crystal	symmetry	case	method	remark	net magnetic moment of the simulation cell (spin only) [Bohr magnetons]
CaClF	#129	neutral Cl vacancy defect, under +0.75% of biaxial strain in the (001) plane, 24-atom cell	LDA	doubtful	1